formula	system	functional	remark	result
a P vacancy near the interface of HfO2 on In-terminated InP(001)	2.0 Å into the InP from interface 2, the lower cation-terminated (001) face of InP against HfO2, at a site bonded to 4 In	r2SCAN	one site in one model; one charge is only metastable; the same calculation in HSE06 missed its lab check	defect transition level (+2/+1) above EV of InP -0.04 eV
a P vacancy near the interface of Al2O3 on In-terminated InP(001)	1.9 Å into the InP from interface 2, the lower cation-terminated (001) face of InP against Al2O3, at a site bonded to 4 In	r2SCAN	one site in one model; one charge is only metastable; includes a wider rearrangement of the stack; the same calculation in HSE06 missed its lab check	defect transition level (0/-1) above EV of InP 1.69 eV; defect transition level (0/-3) above EV of InP 1.53 eV